(101) face of alpha-cristobalite SiO2 with 2.4 O-bound trimethylsilyl groups and 2.4 OH groups per square nanometre, C atom (in C6H10; bonded to 2 H and 2 C; one of 2 alike) of reacted 3-hexyne (turned into C7H13 (with CH3 from the slab, on Si)), surface concentration Γ = 0.61 nm⁻² by PBEsol ΔSCF on r²SCAN+rVV10 geometries (remark: not checked against measurements; one of several forms of this termination; other products may be lower) => core-level C 1s binding-energy shift (relative to C bonded to 2 H and 2 C in gaseous hexyne) -2.11 eV
clean W(110) surface, C atom (bonded to O and Ru, and to 3 W of the surface; one of 3 alike) of intact adsorbed tricarbonyl(2,3-dimethylbutadiene)ruthenium, surface concentration Γ = 0.88 nm⁻² by PBEsol ΔSCF on r²SCAN+rVV10 geometries (remark: not checked against measurements; at best metastable, as a reacted form is lower) => C 1s core-level shift (work function of the adsorbate-free surface added) with respect to C bound to O and Ru in gaseous Ru(dmbd)(CO)3 -3.07 eV
ruthenium (0001) bearing a complete H adlayer in the fcc positions, C atom (in C6H18N3Sn; bonded to 3 H and N; one of 6 alike) of reacted Sn(NMe2)4 (split into C6H18N3Sn (on Ru) and C2H7N (with H from the slab, with no bond to the surface)), surface concentration Γ = 0.99 nm⁻² by r²SCAN ΔSCF on r²SCAN+rVV10 geometries (remark: not checked against measurements; other products may be lower; the hole is probably overscreened in this small cell; a charge-transfer final state, so the main line may lie higher) => C 1s BE shift vs. C bonded to 3 H and N in Sn(NMe2)4(g) (WF of adsorbate-free surface added) -0.59 eV, final-state (screening) part of the C 1s shift (relative to C bonded to 3 H and N in gaseous Sn(NMe2)4, after adding the adsorbate-free surface's work function) -1.36 eV
hydroxylated monoclinic HfO2(-111) surface (2.3 terminal OH/nm², 2.3 bridging OH/nm²), C atom (bonded to N and 3 C; one of 2 alike) of intact adsorbed SiH2(NHtBu)2, surface concentration Γ = 0.76 nm⁻² by PBEsol ΔSCF on r²SCAN+rVV10 geometries (remark: not checked against measurements) => core-level C 1s binding-energy shift (relative to C bonded to N and 3 C in gaseous SiH2(NHtBu)2) -0.72 eV